## alpha-quartz silica in P3221, Hf_Si–Sn_Si complex, charge -1, spin 1/2, about C1 symmetry, nucleus: O with 1 Hf at 1.87 Å and 1 Sn at 1.99 Å, 1.99 Å from the atom with the most spin
HSE06 results
remark: a lower, rearranged state exists
oxygen-17 hyperfine interaction tensor eigenvalue closest to zero: -10.3 MHz
¹⁷O HFC principal value Aii (second largest in magnitude): -10.5 MHz
¹⁷O A-tensor eigenvalue of largest magnitude: -16.9 MHz
core correction A1c to the ¹⁷O Fermi-contact hyperfine coupling: 1.11 MHz

## ordered Hf0.5Zr0.5O2 in Pc, point defect Ta_Hf, polar orthorhombic phase, Hf and Zr in alternate (001) planes, charge -1, spin 1, about C1 symmetry, nucleus: O with 2 Zr at 2.12 to 2.25 Å, 1 Hf at 2.16 Å and 1 Ta at 2.17 Å, 2.17 Å from the atom with the most spin
HSE06 results
oxygen-17 hyperfine interaction tensor eigenvalue closest to zero: 0.36 MHz
¹⁷O HFC principal value Aii (second largest in magnitude): -3.77 MHz
¹⁷O A-tensor eigenvalue of largest magnitude: 4.94 MHz
core correction A1c to the ¹⁷O Fermi-contact hyperfine coupling: 1.58 MHz

## alpha-Al2O3 in R-3c, La on Al's site next to Y on Al's site, charge +2, spin 1, about C1 symmetry, nucleus: O with 4 Al at 1.86 to 1.99 Å, 2.55 Å from the atom with the most spin
HSE06 results
oxygen-17 hyperfine interaction tensor eigenvalue closest to zero: 0.59 MHz
¹⁷O HFC principal value Aii (second largest in magnitude): 0.71 MHz
¹⁷O A-tensor eigenvalue of largest magnitude: -8.79 MHz
core correction A1c to the ¹⁷O Fermi-contact hyperfine coupling: 2.51 MHz

## cubic yttria, Al_Y–Zr_Y complex, charge 0, spin 1/2, on the Y site with 6 O at a mean 2.28 Å and the Y site with 6 O at a mean 2.28 Å, about C1 symmetry, nucleus: O with 4 Y at 2.23 to 2.29 Å, 2.27 Å from the atom with the most spin
HSE06 results
oxygen-17 hyperfine interaction tensor eigenvalue closest to zero: -11.1 MHz
¹⁷O HFC principal value Aii (second largest in magnitude): -11.4 MHz
¹⁷O A-tensor eigenvalue of largest magnitude: -21.8 MHz
core correction A1c to the ¹⁷O Fermi-contact hyperfine coupling: 2.20 MHz

## monoclinic hafnia in P21/c, Sc_Hf–Ti_Hf complex, charge 0, spin 1/2, about C1 symmetry, nucleus: O with 3 Hf at 2.03 to 2.16 Å, 2.85 Å from the atom with the most spin
HSE06 results
remark: a lower, rearranged state exists
oxygen-17 hyperfine interaction tensor eigenvalue closest to zero: 0.61 MHz
¹⁷O HFC principal value Aii (second largest in magnitude): 0.98 MHz
¹⁷O A-tensor eigenvalue of largest magnitude: -18.3 MHz
core correction A1c to the ¹⁷O Fermi-contact hyperfine coupling: 5.29 MHz